Computed values

EAM (force field) predicts that Fe₃Co₈Pd₂ intermetallic (space group C2/m) has an elastic Debye temperature of 340.7 K.
v2-sregTM gives the (0001) surface of PdAu12In6 (space group R-3) (8.0 Å film) a work function of 4.54 eV.
DFT (r2SCAN) gives CoMg₈ intermetallic (space group P6̄2m) a density of 2.287 g/cm³, a mean distance to the nearest neighbour of 2.819 Å, a lattice constant a of 8.216 Å, a lattice constant c of 3.148 Å and a mean distance from Mg to its 11 nearest neighbours of 3.068 Å.
hybrid DFT (HSE06) predicts that a Zn-for-In substitution (next to 2 Ir) in SrIrIn₄ intermetallic (space group Pmma) (on 1 of 16 sublattice sites) (remark: doubtful: it includes the strain energy of another functional's geometry) has a substitution energy of 0.07 eV.
hybrid DFT (HSE06) predicts that a (001)-oriented surface of yttrium(III) telluride (Y₂Te₃) (space group Fddd) (6.4 Å slab) has a calculated band gap of 1.85 eV.
DSH predicts that a neutral Sn vacancy in MgSnC2O6 (space group R-3) (40-atom cell) has a calculated widest gap near the Fermi level of 4.908 eV and a calculated gap between filled and empty levels of 4.908 eV.
hybrid DFT (HSE06) predicts that Si₂CGe (space group C2/m) (remark: doubtful: it includes the strain energy of another functional's geometry) has a formation energy of 0.43 eV/atom.
DFT (PBEsol) predicts that silver zinc silicide (Ag₂ZnSi₂) (space group C2/m) has a density of states within about 0.4 eV of the Fermi level of 0.326 states/eV per atom.
hybrid DFT (HSE06) predicts that magnesium gold carbide (Mg₇AuC₁₂) (space group P1) (middle pair) (remark: doubtful: it includes the strain energy of another functional's geometry) has an interaction energy of the pair (negative for attraction) of -0.658 eV.
DFT (LDA) gives the (010) surface of Ba5Ca (space group Amm2) (4.3 Å film) (remark: doubtful: the cells may differ in a second way, such as a distortion that only some of them made, so their differences needn't come from the stated change) a surface energy of 0.71 J/m2.
PET-MAD-S 1.6 (machine-learned potential) gives ordered Zr₃Se₁.₅S₀.₅ (space group Amm2) a transverse speed of sound in a polycrystal of 2.574 km/s and an elastic Debye temperature of 306.1 K.
SCAN+rVV10 predicts that Ag₄Al₃ intermetallic (space group R3m) (remark: doubtful: it includes the strain energy of another functional's geometry) has a formation energy of -0.07 eV/atom.
r2SCAN+D3(BJ) predicts that ZrTi3Se8 (space group R-3m) has a density of states within about 0.4 eV of the Fermi level of 0.225 states/eV per atom.
DFT (PBEsol) predicts that a (001)-oriented surface of η-Sn₄Au (space group Ccce) (6.5 Å slab) has a work function of 4.06 eV.
hybrid DFT (HSE06) predicts that neutral B in an interstitial position in Hf₂CoAl₃ intermetallic (space group P6₃/mmc) (36 atoms per supercell) has a density of states within about 0.4 eV of the Fermi level of 0.386 states/eV per atom, a spin polarisation near the Fermi level of 9.64 %, a net spin moment of the cell of 10.22 μB and a largest spin moment on one atom of 1.711 μB.
PET-OMat-S (machine-learned potential) predicts that the (100) surface of Sr2CuWO6 (space group I4/m) (10.7 Å film) has a surface energy of 0.89 J/m2.
DFT (r2SCAN) predicts that C substituting for B in MgRh2PtB (space group P4/mmm) (1 in 8) has a lattice constant a of 4.089 Å, a lattice constant c of 4.107 Å, a mean distance from the doped site to its 6 nearest neighbours of 2.025 Å and a change in volume per atom of -0.234 %.
DFT (r2SCAN) predicts that FePt₂Au intermetallic (space group P4/mmm) has a volume of 15.3 Å³/atom.
hybrid DFT (HSE06) gives a Mn-for-Al substitution (6-fold site) in delta-Ni₂Al₃ (on 1 of 18 sublattice sites) a substitution energy of 1.39 eV.
DFT (r2SCAN) gives a neutral vacancy on the Mg sublattice (site 1 of 4) in Mg₉In₂Al intermetallic (space group P4/mmm) (48 atoms per supercell) a mean outward shift of the defect site's first shell of neighbours of -0.051 Å and a largest shift of a host atom of 0.136 Å.
r2SCAN+D3(BJ)-ATM gives Al₂NP (space group Pmc2₁) a volume of 14.6 Å³/atom.
DFT (r2SCAN) predicts that the (0001) surface of Fr3As (space group P63/mmc) (11.3 Å film) has a density of states within about 0.2 eV of the Fermi level of 0.730 states/eV per atom.
optB86b-vdW gives a Sn-for-Si substitution (3-fold site) in ytterbium silicide (Yb₃Si₅) (space group P31m) (on 1 of 15 sublattice sites) (remark: doubtful: it includes the strain energy of another functional's geometry) a substitution energy of 0.10 eV.
hybrid DFT (HSE06) gives Ti substituting for Ta in Ta2NbN3 (space group P63/mmc) (1 in 16) a density of states within about 0.4 eV of the Fermi level of 0.208 states/eV per atom.
hybrid DFT (HSE06) predicts that francium bismuth antimonide (Fr₉BiSb₂) (space group Immm) has a volume of 53.9 Å³/atom.
rev-vdW-DF2 gives an As-for-N substitution in δ′-niobium nitride (on 1 of 18 sublattice sites) (remark: doubtful: it includes the strain energy of another functional's geometry) a substitution energy of 6.03 eV.
hybrid DFT (HSE06) gives a (010)-oriented surface of V₃Mo₂Ru intermetallic (space group Cmmm) (19.2 Å slab) a density of states within about 0.2 eV of the Fermi level of 0.487 states/eV per atom.
DFT (r2SCAN) gives a neutral C self-interstitial in ordered Si₁.₅Ge₀.₅C (space group P4̄m2) (48 atoms per supercell) a density of states within about 0.4 eV of the Fermi level of 0.158 states/eV per atom.
DFT (PBEsol) predicts that a Pb-for-Tl substitution in sodium silver thallium fluoride (Na₂AgTlF₆) (space group R3) (on 1 of 4 sublattice sites) has a net spin moment of the cell of 1 μB and a largest spin moment on one atom of 0.187 μB.
DFT (PBEsol) gives Hf6Si2P (space group P31m) a density of states within about 0.4 eV of the Fermi level of 0.378 states/eV per atom.
DFT (PBEsol) predicts that a (100)-oriented surface of perovskite CrInO₃ (5.4 Å slab) (remark: not the ground state) has a surface energy of 1.42 J/m2.
DFT (PBEsol) gives a Ge-for-Sb substitution (site 4 of 6) in ordered In₀.₆₂₅Al₀.₃₇₅Sb (space group Amm2) (on 1 of 16 sublattice sites) a substitution energy of 0.68 eV.